First-principles data

crystal & system & method & remark & result \\
\hline
bare amorphous HfO2 surface & reaction [C4H9S]* + Ru(tmm)(CO)3 → [C4H9S]Ru(tmm)(CO)2* + CO (Ru(tmm)(CO)3 = tricarbonyl(trimethylenemethane)ruthenium) at a full inhibitor layer of butanethiol (bound by BuSH → C4H9S* + H*; 0.8 per nm²), at a gas pressure of 10 Pa, in a 1.19 nm² simulation cell & transition-state theory on optB88-vdW//r²SCAN+rVV10 & not checked against measurements; an unconfirmed saddle; one patch of a glass that a learned potential made; with estimated vibrations & Arrhenius activation energy E_a with the adsorbed state as initial state, T = 250 °C 1.71 eV; log10 of the rate constant from the adsorbed state in s⁻¹ at 250 °C -3.4; decadic logarithm of the reverse reaction rate constant, k in s⁻¹, at 250 °C 4.0; log10 of the reaction probability per impingement at T = 250 °C -9.1 \\
clean (100)-oriented TiN surface & reaction Ru(EtCp)(NC4H4) → C11H12NRu* + H* (by C-H scission, on the surface's metal atoms; Ru(EtCp)(NC4H4) = (ethylcyclopentadienyl)(pyrrolyl)ruthenium) at a full inhibitor layer of acetic acid (bound by AcOH → C2H3O2* + ½ H2; 5.6 per nm²), less one molecule per cell,, lateral cell area: 1.78 nm² & r²SCAN+rVV10 & not checked against measurements; other bonds change too & final-state energy with products adsorbed, relative to reactants at infinite separation 0.28 eV \\
W(110) (clean surface) & reaction [C2H3O2]* + MoO2(acac)2 → acac* + [C2H3O2]MoO2(acac)* (MoO2(acac)2 = bis(acetylacetonato)dioxomolybdenum) at a full inhibitor layer of acetic acid (bound by AcOH → C2H3O2* + ½ H2; 7.4 per nm²), less one molecule per cell,, at a gas pressure of 10 Pa, in a 1.48 nm² simulation cell & transition-state theory on r²SCAN+rVV10 & not checked against measurements; from a constrained structure, not a true saddle; its electronic state is in doubt; the final products' energy is unknown; with estimated vibrations & log10 of net reaction events per site per second at 150 °C, disregarding competing reactions -74.1; log10 of net reaction events per site per second at 250 °C, disregarding competing reactions -61.1; log10 of net reaction events per site per second at 350 °C, disregarding competing reactions -52.3 \\
methylated amorphous SiO2 (a model of SiOCH), with 2.8 Si-CH3 and 1.4 OH per nm² & reaction O-H* + Si(NCO)4 → O-Si(NCO)3* + HNCO, 1.45 nm² cell & optB88-vdW//r²SCAN+rVV10 & not checked against measurements; one patch of a glass that a learned potential made; the slab may have a lower form & final-state energy with products adsorbed, relative to reactants at infinite separation -1.41 eV; ΔE_rxn (separated reactants → separated products) -0.85 eV; reaction energy between isolated reactants and isolated products, surface annealed -0.98 eV; byproduct desorption energy, E_des 0.56 eV \\
Ru(10-10) (clean surface) & reaction RuO4 → RuO3* + O*, at a gas pressure of 10 Pa, in a 0.92 nm² simulation cell & transition-state theory on rev-vdW-DF2//r²SCAN+rVV10 & this method missed its lab check on sticking probabilities; a higher saddle may lie on the way; its electronic state is in doubt; other bonds change too; r2SCAN+rVV10's magnetism here may be an artefact & decadic logarithm of the reverse reaction rate constant, k in s⁻¹, at 250 °C 10.0 \\
amorphous Si3N4 bearing 4.3 fluorine atoms and 4.3 NH groups per square nanometer & reaction N-H* + Hf(NEtMe)4 → N-Hf(NEtMe)3* + HNEtMe (Hf(NEtMe)4 = tetrakis(ethylmethylamido)hafnium), at a gas pressure of 10 Pa, in a 1.16 nm² simulation cell & transition-state theory on r²SCAN+rVV10 & this method missed its lab check on sticking probabilities; crowded by its periodic images; its edge-sharing tetrahedra may be unusually reactive; one patch of a glass that a learned potential made; the slab has a lower form; with estimated vibrations & Arrhenius activation energy E_a with the adsorbed state as initial state, T = 250 °C 0.54 eV; log10 of the prefactor of the reaction from the adsorbed state in s⁻¹ at 250 °C 13.5; log10 of the rate constant from the adsorbed state in s⁻¹ at 250 °C 8.3; decadic logarithm of the reverse reaction rate constant, k in s⁻¹, at 250 °C 4.0; log10 of the reaction probability per impingement at T = 250 °C -2.2 \\
Cu(111) (clean surface) & reaction Hf(NMe2)4 → Hf(NMe2)3* + NMe2* (Hf(NMe2)4 = tetrakis(dimethylamido)hafnium) at a full inhibitor layer of 1,3-diisopropylimidazol-2-ylidene (bound by IiPr → IiPr*; 1.3 per nm²), at a gas pressure of 10 Pa, in a 1.48 nm² simulation cell & transition-state theory on r²SCAN+rVV10 & not checked against measurements; an unconfirmed saddle; the inhibitors move aside, over an unknown barrier; with estimated vibrations & log10 of the prefactor of the reaction from the adsorbed state in s⁻¹ at 250 °C 9.9; log10 of the rate constant from the adsorbed state in s⁻¹ at 250 °C -13.7 \\
amorphous WO3 surface bearing 4.1 OH groups per square nanometer, a model of the native oxide on W metal & H2O adsorbed on a full inhibitor layer of ethanol (bound by EtOH + OH* → C2H5O* + H2O; 3.4 per nm²), at a gas pressure of 10 Pa, in a 1.46 nm² simulation cell & transition-state theory on optB88-vdW//r²SCAN+rVV10 & r2SCAN+rVV10 missed its lab check on layers' densities and losses; one patch of a glass that a learned potential made & log10(θ) at adsorption-desorption equilibrium for the intact molecule, 250 °C, reactions ignored -7.4 \\
2×1-reconstructed Si(100) with both atoms of each dimer terminated by one Cl apiece & (1-ethyl-1,4-cyclohexadiene)(ethylbenzene)ruthenium adsorbed, at a gas pressure of 10 Pa, in a 1.18 nm² simulation cell & transition-state theory on rev-vdW-DF2//r²SCAN+rVV10 & not checked against measurements; an electron probably moves on adsorption; crowded by its periodic images & log10(θ) at adsorption-desorption equilibrium for the intact molecule, 250 °C, reactions ignored -8.4 \\
amorphous MoO3 with 4.1 × 10¹⁴ OH/cm² (model of Mo native oxide) & reaction O-H* + Ru(EtCp)2 → O-Ru(EtCp)* + EtCpH (Ru(EtCp)2 = bis(ethylcyclopentadienyl)ruthenium) at a full inhibitor layer of (dimethylamino)trimethylsilane (bound by SiMe3(NMe2) + H* → SiC3H9* + C2H7N; 2.7 per nm²), less one molecule per cell,, at a gas pressure of 10 Pa, in a 1.46 nm² simulation cell & transition-state theory on rev-vdW-DF2//r²SCAN+rVV10 & not checked against measurements; a lower path may exist; from a constrained structure, not a true saddle; one patch of a glass that a learned potential made; with estimated vibrations & Arrhenius activation energy E_a with the adsorbed state as initial state, T = 250 °C 2.41 eV; log10 of the rate constant from the adsorbed state in s⁻¹ at 250 °C -10.0; decadic logarithm of the reverse reaction rate constant, k in s⁻¹, at 250 °C 0.5; log10 of the reaction probability per impingement at T = 250 °C -19.0 \\